HSE06 on r²SCAN geometries gives a Ga atom (with a share of the trapped electrons; neighbours O at 1.84, 1.89 and 1.92 Å; nearest metal Ga at 2.45 Å; 1.56 Å from the defect) at an O vacancy (charge 0; the missing O was bonded to 2 Ga and 1 Zn; nearest metals Ga at 1.6 Å, Ga at 1.6 Å, Zn at 2.3 Å, Ga at 2.9 Å and Ga at 3.2 Å) in amorphous oxide of Ga and Zn in the atomic ratio 5:1 (remark: such values missed their lab check; a learned potential made the glass) a ⁷¹Ga quadrupole coupling C_Q (eQV_zz/h) of 21.5 MHz and an asymmetry ηQ of the quadrupole coupling tensor of 0.52.